DFT results

With LAK on r2SCAN geometries, we obtain for the P-4m2 phase of Si3Ge with gallium substituted for 6.25% of its germanium atoms (7.5×10²⁰ dopants per cm³) (neutral dopants arranged periodically in an ordered alloy, fixed undoped r2SCAN cell, without spin-orbit interaction) (remark: not checked against measurements) an energy of the conduction valley at 0.33 of the way from Γ to Z relative to the band edge (undoped host) of 0.156 eV and a change on doping in the energy of the conduction valley at 0.33 of the way from Γ to Z relative to the band edge of -0.013 eV.

Calculations on the P-4m2 phase of Si3Ge with bismuth substituted for 2.08% of its germanium atoms (2.5×10²⁰ dopants per cm³) (neutral dopants arranged periodically in an ordered alloy, fixed undoped r2SCAN cell, without spin-orbit interaction) with LAK on r2SCAN geometries (remark: not checked against measurements) yield an energy of the conduction valley at 0.33 of the way from Γ to Z relative to the band edge (undoped host) of 0.156 eV and a change on doping in the energy of the conduction valley at 0.33 of the way from Γ to Z relative to the band edge of 0.061 eV.

Calculations on 1.5×10²¹ cm⁻³ Sb-doped Si3Ge (P-4m2 host, Si-site dopant fraction 4.17%) (ordered alloy, periodic array of neutral dopants, site beside 2 Si and 2 Ge, at the undoped r2SCAN lattice, site symmetry mm2, no spin-orbit coupling) with LAK on r2SCAN geometries (remark: not checked against measurements; another form is close in energy, and other methods may prefer it) yield an energy of the conduction valley at 0.33 of the way from Γ to Z relative to the band edge (undoped host) of 0.156 eV and a change on doping in the energy of the conduction valley at 0.33 of the way from Γ to Z relative to the band edge of -0.013 eV.

Calculations on the P-4m2 phase of Si3Ge with carbon substituted for 2.08% of its silicon atoms (7.5×10²⁰ dopants per cm³) (ordered alloy, periodic array of neutral dopants, site beside 4 Si, at the undoped r2SCAN lattice, site symmetry -42m, no spin-orbit coupling) with TASK on r2SCAN geometries (remark: not checked against measurements; another form is close in energy, and other methods may prefer it) yield an energy of the conduction valley at 0.33 of the way from Γ to Z relative to the band edge (undoped host) of 0.254 eV and a change on doping in the energy of the conduction valley at 0.33 of the way from Γ to Z relative to the band edge of 0.037 eV.

With TASK on r2SCAN geometries, we obtain for Si3Ge (P-4m2) with Bi on 2.08% of the Si sites (7.5×10²⁰ cm⁻³) (ordered alloy, periodic array of neutral dopants, site beside 2 Si and 2 Ge, at the undoped r2SCAN lattice, site symmetry mm2, no spin-orbit coupling) (remark: not checked against measurements; another form is close in energy, and other methods may prefer it) an energy of the conduction valley at 0.33 of the way from Γ to Z relative to the band edge (undoped host) of 0.254 eV and a change on doping in the energy of the conduction valley at 0.33 of the way from Γ to Z relative to the band edge of -0.059 eV.

Calculations on the P-4m2 phase of Si3Ge with boron substituted for 2.08% of its silicon atoms (7.5×10²⁰ dopants per cm³) (ordered alloy, periodic array of neutral dopants, site beside 4 Si, at the undoped r2SCAN lattice, site symmetry -42m, no spin-orbit coupling) with TASK on r2SCAN geometries (remark: not checked against measurements; another form is close in energy, and other methods may prefer it) yield an energy of the conduction valley at 0.33 of the way from Γ to Z relative to the band edge (undoped host) of 0.254 eV and a change on doping in the energy of the conduction valley at 0.33 of the way from Γ to Z relative to the band edge of 0.039 eV.

Calculations on the P-4m2 phase of Si3Ge with aluminum substituted for 2.08% of its germanium atoms (2.5×10²⁰ dopants per cm³) (neutral dopants arranged periodically in an ordered alloy, fixed undoped r2SCAN cell, without spin-orbit interaction) with DFT-r2SCAN (remark: not checked against measurements) yield an energy of the conduction valley at 0.33 of the way from Γ to Z relative to the band edge (undoped host) of 0.189 eV and a change on doping in the energy of the conduction valley at 0.33 of the way from Γ to Z relative to the band edge of -0.011 eV.

Calculations on Si3Ge (P-4m2) with B on 4.17% of the Si sites (1.5×10²¹ cm⁻³) (ordered alloy, periodic array of neutral dopants, site beside 4 Si, at the undoped r2SCAN lattice, site symmetry -42m, no spin-orbit coupling) with LAK on r2SCAN geometries (remark: not checked against measurements; another form is close in energy, and other methods may prefer it) yield an energy of the conduction valley at 0.33 of the way from Γ to Z relative to the band edge (undoped host) of 0.156 eV and a change on doping in the energy of the conduction valley at 0.33 of the way from Γ to Z relative to the band edge of 0.073 eV.

Calculations on Si3Ge (P-4m2) with Sb on 2.08% of the Ge sites (2.5×10²⁰ cm⁻³) (ordered alloy, periodic array of neutral dopants, at the undoped r2SCAN lattice, no spin-orbit coupling) with TASK on r2SCAN geometries (remark: not checked against measurements) yield an energy of the conduction valley at 0.33 of the way from Γ to Z relative to the band edge (undoped host) of 0.254 eV and a change on doping in the energy of the conduction valley at 0.33 of the way from Γ to Z relative to the band edge of 0.032 eV.

With HSE06 on r2SCAN geometries, we obtain for Si3Ge (P-4m2) with B on 3.12% of the Ge sites (3.8×10²⁰ cm⁻³) (ordered alloy, periodic array of neutral dopants, at the undoped r2SCAN lattice, no spin-orbit coupling) (remark: not checked against measurements) an energy of the conduction valley at 0.33 of the way from Γ to Z relative to the band edge (undoped host) of 0.180 eV and a change on doping in the energy of the conduction valley at 0.33 of the way from Γ to Z relative to the band edge of -0.012 eV.

With HSE06 on r2SCAN geometries, we obtain for Ge-site P-doped Si3Ge (P-4m2, P/(P+Ge) = 6.25%, N_P = 7.5×10²⁰ cm⁻³) (neutral dopants arranged periodically in an ordered alloy, fixed undoped r2SCAN cell, without spin-orbit interaction) (remark: not checked against measurements) an energy of the conduction valley at 0.33 of the way from Γ to Z relative to the band edge (undoped host) of 0.179 eV and a change on doping in the energy of the conduction valley at 0.33 of the way from Γ to Z relative to the band edge of 0.019 eV.

With DFT-r2SCAN, we obtain for Si3Ge (P-4m2) with N on 6.25% of the Ge sites (7.5×10²⁰ cm⁻³) (ordered alloy, periodic array of neutral dopants, at the undoped r2SCAN lattice, site symmetry m, no spin-orbit coupling) (remark: not checked against measurements; another form is close in energy, and other methods may prefer it) an energy of the conduction valley at 0.33 of the way from Γ to Z relative to the band edge (undoped host) of 0.189 eV and a change on doping in the energy of the conduction valley at 0.33 of the way from Γ to Z relative to the band edge of -0.046 eV.